o-hafnium oxide [No. 29], complex of lanthanum at the hafnium position and scandium at the hafnium position (LaHf–ScHf) / hybrid DFT (HSE06) (remark: the host may rearrange around La_Hf–Sc_Hf(0)) / metastable (0/-1) acceptor level above the valence band: 1.50 eV / metastable (0/-1) acceptor level below the conduction band: 4.59 eV